First-principles data

DFT (PBEsol) gives substitutional Nb on the Ni site (Nb_{Ni}) in B2 nickel monoaluminide (space group Pm-3m, cubic) (1 in 16) (remark: doubtful) a substitutional energy of 2.4 eV.
DFT (PBEsol) predicts that Zr4TiAl3 (space group Fmmm, orthorhombic) (remark: doubtful: the cell and its end members may not have kept one structure) has an alloy formation enthalpy from the Fmmm parent compounds Ti5Al3 and Zr5Al3 of -15.23 meV per atom.